DFT results

Calculations on orthorhombic ZnGeO3 (space group Pnma, No. 62) with r²SCAN with independent particles and HSE06's gap, at 589 nm yield a double refraction at 589 nm (if that is longer than the direct-gap wavelength) of 0.009 and a refractive index at 589 nm (for photon energies below the direct gap) of 2.01.